Task: estimate the HSE result for a Si dangling bond (backed by three Si, a centre of the Pb family) near the interface of SiO2 on Si(110) (model 2) (1.2 Å into the Si from interface 1) (remark: one site in one model).
Answer: net spin polarization N↑ − N↓ in charge state -1 0.00 μ_B, Si–Si bond length, the shortest bond of the Si atom, in charge state -1 2.364 Å and IAO atomic charge of Si for the defect in charge state -1 -0.37 e

Q: What does rev-vdW-DF2 with HSE06 band edges give for Cu on Zr's site in HfZrO4 [P21] (an ordered alloy, with the pure elements as reservoirs) (remark: not checked against measurements)?
A: The ΔH_f (E_F = E_VBM + E_g/2) is 8.98 eV and the energetically most favorable charge state, Fermi level halfway between VBM and CBM is -2 e.

Q: What does PBEsol on r2SCAN+rVV10 geometries give for a Pbcn HfO2 (110) slab in vacuum (4 cation layers) (hkl in the 4.9 × 5.7 × 5.2 Å cell setting, 3 H2O/39 Å² adsorbed on each face) (remark: not checked against measurements; some molecules are loosely bound and turn easily; sensitive to the arrangement of H)?
A: The size of the vacuum-level shift from one face to the other is 0.01 eV.

Q: What does r²SCAN give for a K interstitial (K_{i}) in zircon-type ZrSiO4?
A: The Q_Bader(K), q = +1 is 0.71 e and the Q_Bader(K), q = 0 is 0.63 e.

Q: What does PBEsol with a finer k-mesh on r2SCAN+rVV10 geometries give for a shorted capacitor of wurtzite Al0.67Sc0.33N (0001) between C-ended TaC(111) electrodes (8 cation planes thick, ordered alloy with zigzag chains of the rarer cation, rock-salt TaC strained to fit the film, abrupt single-domain model) (remark: the same calculation in HSE06 missed its lab check)?
A: The electron SBH at the interface on the tail side of the polarization vector is 1.43 eV, the electron SBH at the interface on the head side of the polarization vector is 1.82 eV, the φ_Bp at the interface where P points from the electrode into the film is 1.45 eV and the Φ_p (P pointing toward the interface) is 1.06 eV.

Q: What does r²SCAN give for an H atom (neighbours Zn at 1.60 Å (which has 3 O), In at 1.96 Å (4 O); nearest O at 2.30 and 2.53 Å) at an O vacancy holding one H (charge -1; as H on metal; the missing O was bonded to 2 In and 1 Zn; nearest metals In at 1.8 Å, In at 1.8 Å, Zn at 2.0 Å, Ga at 3.0 Å and Ga at 3.4 Å) in amorphous InGaZnO4 quenched at 3 K/ps (remark: such values missed their lab check, which had only other elements; a learned potential made the glass; metals trap two of the electrons, and in HSE06 such forms are almost never as stable as charge +1)?
A: The ²H QCC (C_Q) is 0.065 MHz and the quadrupolar asymmetry parameter η_Q is 0.33.

Q: What does optB86b-vdW give for multilayer WSe2 (N = 5) with layer sequence AbA BcB AbA CaC AcA (stacking written from the bottom layer up, anion sites capitalized) (remark: not checked against measurements)?
A: The mean on-site electrostatic potential of layer 2 with respect to that of layer 1 (layers labeled from the bottom) is -39.2 mV, the mean on-site electrostatic potential of layer 3 with respect to that of layer 2 (layers labeled from the bottom) is 49.1 mV, the mean on-site electrostatic potential of layer 4 with respect to that of layer 3 (layers labeled from the bottom) is 49.9 mV and the mean on-site electrostatic potential of layer 5 with respect to that of layer 4 (layers labeled from the bottom) is -8.2 mV.

Task: estimate the HSE06 on r2SCAN geometries result for an O atom (bonded to 2 Ga and 1 Zn; to 3 Ga and 1 Zn without the defect; 2.51 Å from the defect) at an O vacancy holding two H (charge +2; as one H on metal and a hydroxyl; the missing O was bonded to 2 Ga and 2 Zn; nearest metals Ga at 1.8 Å, Zn at 2.2 Å, Ga at 2.3 Å, Zn at 2.5 Å and Ga at 3.2 Å) in non-crystalline Ga-Zn oxide of metal composition Ga:Zn = 5:1 (remark: such values missed their lab check; a learned potential made the glass).
Answer: ¹⁷O quadrupole coupling constant (C_Q) 5.64 MHz

Q: What does TASK on r2SCAN geometries give for In-doped 3C-SiC (F-43m, 4.5×10²⁰ cm⁻³, 0.926% of C sites substituted) (periodic neutral impurities, r2SCAN lattice of the undoped host, spin-orbit coupling neglected) (remark: not checked against measurements)?
A: The band velocity relative to the undoped band's (corrected for the array's band folding, valence band, at the level that one hole per dopant would reach) is 0.96, the retained spectral weight of the unfolded valence band at the energy corresponding to one hole per dopant is 84 %, the share of the band on In (valence band, at the level that one hole per dopant would reach) is 0.3 % and the share of the band on the replaced atom before doping (valence band, at the level that one hole per dopant would reach) is 0.7 %.

Q: What does GGA-PBEsol give for TaN [Fm-3m] (in tension along [100], other stresses relaxed) (remark: not checked against measurements; in r2SCAN the structure is unstable, or nearly so, even before it's strained; earlier instabilities weren't tested)?
A: The critical engineering strain ε_c at peak tensile stress is 12.5 %.

Task: estimate the ωB97M-V//r2SCAN+rVV10 result for SiHCl3 adsorbed on Si0.5Ge0.5(100)(2×1) at 1 ML H coverage (one H on each dimer atom) (simulation cell cross-section 1.22 nm²) (remark: not checked against measurements; one random arrangement of the alloy).
Answer: molecular adsorption energy (negative if bound) -0.40 eV

Q: What does scalar-relativistic r2SCAN give for an isolated pair of neutral Cl and As atoms (lowest electronic state found)?
A: The ε_HOMO(R = 0.5 Å) is -2.40 eV, the ε_HOMO(R = 0.6 Å) is -3.53 eV, the ε_HOMO(R = 0.7 Å) is -3.27 eV, the ε_HOMO(R = 0.8 Å) is -3.28 eV, the ε_HOMO(R = 0.9 Å) is -3.33 eV and the ε_HOMO(R = 1 Å) is -3.40 eV.

Task: estimate the r2SCAN+rVV10 result for one aluminum atom on an unsupported 1H-MoTe2 monolayer with a pair of tellurium vacancies stacked directly above one another in the two faces (most stable binding configuration).
Answer: distance from the sheet's mid-plane 0.00 Å, atoms-in-molecules (AIM) charge on Al 1.15 e, Al magnetic moment (Hirshfeld) 0.05 μ_B, total magnetisation 1 μ_B and shortest Al–Mo interatomic distance 2.55 Å

Q: What does harmonic transition-state theory on r2SCAN+rVV10//rev-vdW-DF2 give for the reaction MoHCp2* → MoH(Cp)* + (Cp)* on Si-terminated hexagonal MoSi2(10-11) (remark: the same calculation in rev-vdW-DF2 missed its lab check on barriers; a stray imaginary mode, so a lower structure may lie near; the surface itself rearranges; no saddle was found on the path)?
A: The common logarithm of the rate constant of the back reaction in s⁻¹ per site, at 300 °C and unit coverages is 5.2.

Q: What does rev-vdW-DF2//r2SCAN+rVV10 give for the reaction N-H* + N-GaMe2* → (N)2GaMe* + CH4 (later ligand exchange; following N-H* + GaMe3 → N-GaMe2* + CH4; the grafted Ga is bonded to one N and one NH2 of the surface) on GaN(10-10) with NH2 on every surface Ga and H on every surface N, one per atom (periodic surface cell, 0.99 nm²) (remark: not checked against measurements; other bonds change too)?
A: The reaction energy to the separated products is 0.57 eV, the reaction energy to the adsorbed products, before desorption is 0.44 eV and the desorption energy of the gaseous product is 0.13 eV.

Q: What does r2SCAN+rVV10 give for the reaction Si-CH3 + H2 → Si-H + CH4 of one molecule with one Si-CH3 bond in amorphous carbon-doped silicon oxide (SiCOH) with a methyl/Si molar ratio of unity (represented by Si22C22O33H66) (scission of a representative 1.85 Å bond, with 3 O and 1 C around the attacked silicon and 3 H and 1 Si around the leaving carbon, whose other bonds lie 110°, 111° and 112° from it) (remark: the glass is a bond-switching model; other bonds change too)?
A: The transition-state ΔZPE with respect to the free molecule and the bare glass is 0.15 eV.